Calculated properties

At the r²SCAN+U level, F$_6$FeMg [No. 5] (element: Li) shows a calculated band gap once filled with Li of 4.21 eV. According to DD-RSH-CAM with spin-orbit coupling, Tl3SbS3 [R3m] has a calculated band gap of 1.66 eV. In experiments on Tl3SbS3 (R3m), the band gap is 1.8 eV.